{"formula": "Zr10CrSb4As", "sg": "I422", "xc": "r2SCAN", "remark": "metallic, and in good metals electrons carry most of the heat", "K/μ": 1.95, "compressional wave velocity [km s⁻¹]": 5.15, "transverse sound velocity [km s⁻¹]": 2.84, "vm [km s⁻¹]": 3.17, "Debye temperature [K]": 340, "lower limit of lattice thermal conductivity [W/m-K]": 0.78}
{"formula": "monoclinic Cu4In7Y3", "sg": "C2/m, #12", "xc": "r2SCAN", "unscreened intraband plasma energy [eV]": 3.45, "lowest of the three principal unscreened plasma energies [eV]": 3.03, "lowest plasmon energy [eV]": 12.50, "localised surface plasmon Q factor (−ε1/ε2) for 633 nm light": 0.26, "solar absorptance of an opaque sample [%]": 39, "T_vis of a 10 nm film [%]": 26}
{"formula": "orthorhombic Ga2PdSiSr", "sg": "Imm2, #44", "xc": "r2SCAN", "elastic constant C44 [GPa]": 41.4, "elastic constant C55 [GPa]": 38.5, "elastic constant C66 [GPa]": 31.8}
{"formula": "Ca8Mg2In", "sg": "Imm2", "xc": "r2SCAN", "electronic density of states at the Fermi level N(EF) [per eV per atom]": 0.88}
{"formula": "KNaZrSe3", "sg": "C2/c", "xc": "r2SCAN+rVV10", "number of electrons in occupied 3p states per K atom": 6.0, "occupied K 3p band centre relative to the VBM [eV]": -13.44, "number of electrons in occupied 4d states per Zr atom": 2.7, "number of electrons in occupied 4p states per Se atom": 4.9, "occupied Se 4p band centre relative to the VBM [eV]": -1.80}
{"formula": "La4BiSbTe2", "sg": "P2/m", "xc": "r2SCAN+rVV10", "electronic density of states at the Fermi level N(EF) [per eV per atom]": 0.46}
{"formula": "monoclinic Na2Se4Si", "sg": "C2/m, #12", "xc": "r2SCAN+rVV10", "ΔE(VB1–VB2) [eV]": 0.23}
{"formula": "monoclinic Br4InY", "sg": "C2/m, #12", "xc": "r2SCAN+rVV10", "volume per atom [Å^3/atom]": 34.5}